Simulation summary

- Sn2PbSi in C2: PBEsol near-Fermi-level density of states (DOS, window half-width ≈ 0.2 eV) 0.092 states/eV per atom, polycrystalline shear modulus in the Voigt-Reuss-Hill approximation 21.72 GPa, Young's modulus (Voigt–Reuss–Hill average) 56.09 GPa, polycrystalline Poisson's ratio ν (Hill average) 0.291, vL (polycrystal) 3.463 km/s, transverse acoustic velocity vT in polycrystalline form 1.879 km/s
- orthorhombic W2CSi in No. 31: BLYP near-Fermi-level density of states (DOS, window half-width ≈ 0.2 eV) 0.483 states/eV per atom
- tetragonal intermetallic Mg2Sc3Cu in No. 123: HSE06 near-Fermi-level density of states (DOS, window half-width ≈ 0.2 eV) 0.521 states/eV per atom
- rhombohedral Ga3AlBSb5 in No. 160: PBEsol near-Fermi-level density of states (DOS, window half-width ≈ 0.2 eV) 0.036 states/eV per atom